First-principles data

crystal  system  functional  remark  in-plane surface stress τ in the direction of the 7.15 Å cell vector (positive in tension) [N/m]  surface stress f⊥ (perpendicular to the 7.15 Å cell edge, positive for tension) [N/m]  magnitude of the surface shear stress along the 7.15 Å cell edge [N/m]
vacuum-separated HfO2 (111) slab containing 5 cation planes and constructed from the nonpolar orthorhombic structure (space group Pbcn)  indexed with a = 4.9 Å, b = 5.7 Å, c = 5.2 Å, 2 × (O → 2 F) per 48 Å² surface cell on each side  r²SCAN+rVV10  not checked against measurements  0.76  0.61  0.07